DFT results

hydroxylated (101) face of α-cristobalite SiO₂ with 4.9 OH nm⁻² present as single silanols, band of the Si-O stretch of OH bonded to Si (mixed with the motion of the slab's own bonds; the lower in wavenumber of 2 such; 2 modes per cell) at the reacting site after the step O-H* + SiMe2(NMe2)2 → O-SiMe2(NMe2)* + HNMe2, 1.6 nm² cell; DFT-PBEsol (remark: such values missed their lab check in r2SCAN+rVV10; the product may have lower forms); ω_harm (intensity-weighted mean): 896 cm^-1
Si dangling bond (three O back bonds) near the SiO₂/Si(001) interface (model 3), 3.6 Å into the amorphous SiO2 from interface 2, total charge 0, reaction: Si• + H2O → Si-OH + H; HISS (remark: one path at one site in one model; the bonds that change differ from those named; the products have a lower arrangement; not checked against measurements); energy of the reaction-path end point relative to the neutral dangling bond and H₂O at infinite separation: -0.70 eV
In₂O₃ (amorphous), In atom (bonded to 6 O; 3.88 Å from the defect) at interstitial H (charge -1; as a hydroxyl; nearest metals In at 2.6 Å, In at 2.7 Å, In at 2.8 Å, In at 2.8 Å and In at 2.9 Å); LAK on r2SCAN geometries (remark: such values missed their lab check, which had only other elements; a learned potential made the glass; metals trap two of the electrons, and in HSE06 such forms are almost never as stable as charge +1; includes a lasting rearrangement of the glass); ¹¹⁵In quadrupolar coupling constant C_Q: 100 MHz
tetragonal zirconium silicate (I4₁/amd, #141), defect pair of an Al atom occupying a Si lattice site and an Al atom occupying a Si lattice site, charge -1, spin 1/2, about Cs symmetry, nucleus: Zr with 8 O at 2.11 to 2.34 Å, 2.34 Å from the atom with the most spin; DFT-HSE06 (remark: this charge is never the stable one; the isotropic part is numerically unsure by about 3 MHz; the isotropic part lacks core polarization); isotropic hyperfine parameter a for zirconium-91: 6.75 MHz
aqueous oxidation of the Si-H bond in SiF₃-H by H₂O₂ with HF, 3 further explicit waters, etchant at 1 mol/L, its parts already together, multistep oxidation; ωB97M-V/SMD//B3LYP-D4 (remark: this method missed its lab check); relative Gibbs energy of the pre-reactive complex (25 °C, separated reactants as zero): 23.8 kJ/mol; relative Gibbs energy of TS1 (Si-O bond forming and H transfer, 25 °C, separated reactants taken as zero): 36.6 kJ/mol; Gibbs free energy of the intermediate (adduct) relative to the separated reactants at 25 °C: 24.7 kJ/mol; ΔG(TS2) vs. separated reactants (H–O forming, Si–H and O–O breaking, 25 °C): 80.2 kJ/mol; relative free energy of the product complex (PC) at 25 °C, with the sum of the isolated reactants set to zero: -480.2 kJ/mol
fluorinated anatase TiO₂(101) surface holding 5.2 bridging and 5.2 terminal F per nm², C atom (bonded to H and 2 O) of intact adsorbed HCOOH, coverage 0.86 per nm²; r2SCAN on r2SCAN+rVV10 geometries; C Bader charge (ground state): 1.69 e
amorphous Ga-Zn oxide (Ga:Zn = 1:1), O atom (neighbours Ga at 1.87 Å (which has 4 O), Ga at 1.93 Å (4 O), Zn at 1.97 Å (3 O), Ga at 2.19 Å (5 O); 3.08 Å from the defect) at interstitial H (charge -1; as H on metal; nearest metals Zn at 1.6 Å, Zn at 2.2 Å, Zn at 2.4 Å, Zn at 2.8 Å and Ga at 2.8 Å); DFT-r2SCAN (remark: not checked against measurements; a learned potential made the glass; usually not the lowest form at this charge; includes a lasting rearrangement of the glass; without the cell's charged background, about 0.2 eV higher per unit of positive charge; with the core hole its sign may differ); O 1s BE shift (initial state only) vs. mean O BE of the defect-free film: 0.58 eV; ΔEB(O 1s, initial state) with respect to the same site in the defect-free cell: 0.68 eV
amorphous phase of As₂Se₃, reaction Se-Se + H2 → Se-H + H-Se of one molecule with one Se-Se bond, at one 2.37 Å bond picked for a low product, with the attacked Se bonded to 1 Se and 1 As, and the leaving Se to 1 Se and 1 As at an angle of 97° to the bond; rev-vdW-DF2 on r2SCAN+rVV10 geometries (remark: barely checked against measurements; a learned potential made the glass; other bonds change too; probably about 0.2 eV too low, to judge by coupled cluster on molecules); barrier height ΔE‡ relative to the infinitely separated molecule and glass: 1.57 eV; ETS − E(lowest state of the molecule beside the bond): 1.34 eV
amorphous MgSiO₃ with one added Ir atom, charge +1, mean over cells; DFT-r2SCAN (remark: a learned potential made the glass); Bader charge of Ir at the transition state of migration: 0.45 e; total magnetization at the diffusion saddle point: 2 Bohr magnetons; minimum Ir–neighbour separation at the saddle point of the migration path: 1.97 angstrom; network deformation energy of the glass in the activated state of the diffusion hop: 1.61 eV
fluorinated α-Al2O3(0001), with 15.3 bridging F per nm², then modified (O replaced by 2 F: 0.7 per nm²), recoil ejection of O from the surface, kick along the outward normal to the O atom, which has 3 O-Al bonds to the surface and lies 4.54 Å below the highest atom, 1.37 nm² cell at 0 K; DFT-r2SCAN; ⟨d(O-Al)⟩ to the surface before the kick: 1.81 angstrom; q(O) of the kicked atom (Bader partitioning, before recoil): -1.63 e; average net atomic charge (Bader) per Al atom bonded to it before the recoil is applied: 2.51 e
hydroxylated m-HfO₂(-111), OH_t = 2.3 nm⁻² and OH_br = 2.3 nm⁻² (t = terminal, br = bridging), reaction O-H* + O-Ga(OH)2* → (O)2Ga(OH)* + H2O (condensation; following O-H* + GaMe3 → O-GaMe2* + CH4 and then O-GaMe2* + H2O → O-GaMe(OH)* + CH4 and then O-GaMe(OH)* + H2O → O-Ga(OH)2* + CH4; the grafted Ga is bonded to one O and one OH of the surface), 1.31 nm² cell; transition-state theory on rev-vdW-DF2//r2SCAN+rVV10 (remark: not checked against measurements; the products lie above the transition state); log10 of k in 1/s for the activated step at a temperature of 100 °C: -2.9; log10 of k in 1/s for the activated step at a temperature of 200 °C: 0.3; log10 of k in 1/s for the activated step at a temperature of 300 °C: 2.4; log10 of k in 1/s for the activated step at a temperature of 400 °C: 3.9
HfZrO4 (Pc), S on O's site, on the O site with 2 Hf + 1 Zr neighbours at a mean 2.11 Å, net spin 0 μB at charge +2 and 1 μB at charge +1, in a metastable form at charge +1; DFT-HSE06 (remark: a lower electronic state was found; one charge is never the lowest (negative U); one vibration describes it poorly; such values missed their lab check); Huang–Rhys factor for lattice relaxation after the charge-state change +1 → +2, evaluated in charge state +2: 44; effective phonon frequency ħΩ for charge state +2 in the +2/+1 configuration coordinate diagram: 58 meV; Huang–Rhys factor for lattice relaxation after the charge-state change +2 → +1, evaluated in charge state +1: 100; effective phonon frequency ħΩ for charge state +1 in the +2/+1 configuration coordinate diagram: 26 meV
clean (110) surface of molybdenum, band of the torsion of CH3 bonded to two Mo and Pt (mixed with the symmetric Mo-C stretch of CH3 bonded to two Mo and Pt; one mode per cell) at the reacting site after the step Pt(MeCp)Me3 → Pt(MeCp)Me2* + Me*, 1.1 nm² cell; DFT-PBEsol (remark: not checked against measurements; other bonds also changed, which the equation doesn't show; the product may have lower forms); absolute IR intensity A per cell (E-field perpendicular to the surface): 0.1 km/mol
the reaction PH* → H* + P* on Al/Cu-terminated η2-CuAl(001) (axes b < c < a); r2SCAN+rVV10//rev-vdW-DF2 (remark: the same calculation in rev-vdW-DF2 missed its lab check); activation energy (Ea) relative to the adsorbed reactant state: 0.49 eV
F-terminated Si(100)-(2×1) (one F per dimer atom), Ti atom (bonded to 4 N, and to F of the surface) of intact adsorbed Ti(NMe2)4, coverage 0.85 per nm²; PBEsol ΔSCF on r2SCAN+rVV10 geometries (remark: its lab check passed, but had no case like this; partly dissociated, with a bond stretched by over 18%; its calibration, in a metal, may not carry over; at best metastable, as a reacted form is lower; less sure for a transition metal in a compound); BE(Ti 2p3/2) relative to E_vac of the surface prior to adsorption (single-line experimental calibration): 461.59 eV
CH₃N(CH₂)CH₃* → CH₃N(CH)CH₃* + H* step on a θ-CuAl₂(101) slab with mixed Al/Cu termination; RPBE//rev-vdW-DF2 (remark: not checked against measurements); surface reaction energy ΔE, each adsorbate in its own cell: 0.63 eV
4H-silicon carbide, defect pair of a F atom occupying a C lattice site and a C-on-Si antisite, 4H polytype, charge 0, spin 1/2, on the hexagonal site of Si and the quasi-cubic site of C, about Cs symmetry, nucleus: Si with 4 C at 1.89 to 1.93 Å, 3.02 Å from the atom with the most spin, mean of 2 alike; r2SCAN on HSE06 geometries (remark: the isotropic part lacks core polarization); A_iso(²⁹Si): -22.4 MHz; axial component b of the ²⁹Si hyperfine tensor (A∥ = a + 2b): -1.70 MHz
a shorted capacitor of polar (Pca21) Hf0.5Zr0.5O2 (001) between Ti-ended TiN(111) electrodes, 8 cation planes thick, ordered alloy, rock-salt TiN strained to fit the film, abrupt single-domain model, polarization counted from cubic fluorite, with Al in place of the metal of the electrode's first plane at its top interface, polarized away from the top interface; r2SCAN+rVV10 (remark: not checked against measurements; the film became distorted at an interface; the reference film became distorted at an interface); shift in the top-interface electron SBH from the unmodified interface's: -0.12 eV
Ge(110) terminated with one F per outermost Ge atom, etch step (*Ge)(*GeF)GeF2 + Br(g) → (*Ge)GeBrF2 + *GeF• (Br• breaking the Ge-Ge chain bond; once the site has reacted with 1 F2), 1.36 nm² cell; r2SCAN+rVV10; Ge-Br distance of the newly formed bond in the product: 2.28 angstrom
zinc-blende Si₀.₅Ge₀.₅ (F-43m, #216), Mn atom occupying a Si lattice site, an ordered alloy, charge -1, spin 2, about Cs symmetry, nucleus: Si with 4 Ge at 2.36 to 2.41 Å, 3.99 Å from the atom with the most spin, mean of 2 alike; DD-PBE0 on HSE06 geometries (remark: may be spin-contaminated); local spin population from Voronoi analysis: 0.018 electrons
monoclinic ZrO2 (P21/c), N on O's site next to Y on Zr's site, charge -1, spin 1/2, on the O site with 4 Zr at a mean 2.21 Å, about C1 symmetry, nucleus: Zr with 6 O at 2.07 to 2.25 Å and 1 N at 2.25 Å, 2.25 Å from the atom with the most spin; r2SCAN on HSE06 geometries (remark: this charge is never the stable one; the isotropic part is numerically unsure by about 3 MHz; the isotropic part lacks core polarization; in a test radical the isotropic part was over 25% off the all-electron value); isotropic hyperfine parameter a for zirconium-91: 11.4 MHz
6-layer stack of BN in Ab Ca Ab Ca Ab Bc stacking, sites lettered from the bottom, anions in capitals; r2SCAN+rVV10 (remark: not checked against measurements); interlayer binding energy Eb per interface: 21.72 meV/Å^2
tetragonal Ta₄N₅ (I4/m, #87), interstitial C (Cᵢ) diffusion, on the way C takes a site of N and pushes that atom out, in the slowest direction, within the (001) plane; r2SCAN+rVV10 + harmonic transition-state theory on rescaled r2SCAN geometries and vibrations (remark: not checked against measurements; most of the impurity would be trapped at vacancies, so a measured diffusivity would be lower); log10 of the diffusion coefficient in m²/s at 100 °C: -61.7; log10 of the diffusion coefficient in m²/s at 400 °C: -36.4; log10 of the diffusion coefficient in m²/s at 800 °C: -24.7; activation energy for diffusion from the Arrhenius slope at 400 °C: 4.20 eV; log10 of the diffusion pre-exponential factor D0 (m²/s) at 400 °C: -5.0
amorphous HfO₂ with one added Sn atom, charge +1, mean over cells' lowest sites; DFT-r2SCAN (remark: a learned potential made the glass; an electronic state is unsure); electrons lost by Sn according to Bader charge analysis: 0.97 e; net spin moment: 1 Bohr magnetons